DFT results

Crystal, Symmetry, System, Method, Result
CuLiO₆P₂, C2/c, -, HSE06, calculated least direct gap 4.40 eV; density 3.03 g/cm³; energy above competing phases 46 meV/atom
Na3GaGeO5, P21/c, -, r²SCANh, calculated least direct gap 4.36 eV; density 3.61 g/cm³; energy above competing phases 6 meV/atom
BiRbSr, Pnma, -, HSE06, calculated least direct gap 1.29 eV
K2MnPdF6, P4/m, transition: Néel, PBE force theorem, Curie-Weiss temperature by the force theorem -258 K; magnon bandwidth by the force theorem 404 meV; magnon speed by the force theorem 33.3 km/s
I₄La₈Ru₃, R3̄m, -, PBEsol, volume 31.8 Å³ per atom
Cu₃Fe₄GdO₁₂, Im3̄, -, r²SCAN+U, bulk modulus 210 GPa
LiVF6, C2/m, -, r²SCAN, volume 12.7 Å³ per atom
MnNiO₅P, C2/c, -, r²SCAN+U, spin polarisation of a current along its best direction 0.0 %; largest altermagnetic splitting 0.00 eV; mean altermagnetic splitting 0.000 eV; lead of the best altermagnetic order over the best other -15.0 meV per magnetic atom
Hf₂O₉Ta₂, P1̄, -, HSE06, calculated band gap 4.75 eV
I₇Rh₃Se, P3m1, -, r²SCAN+rVV10, energy of formation -0.34 eV per atom
Cd₂Te₃Tl₂, Cmc2₁, -, r²SCAN, energy of formation -0.41 eV per atom
Cs2AlF7, Cmmm, -, r²SCAN, net moment 0.00 μB per atom